DFT results

formula, space group, case, method, mean electron effective mass [m_e]
Sn2Pt2S7Se, Cm, +3% uniaxial strain along [100], PBE+D3(BJ), 0.51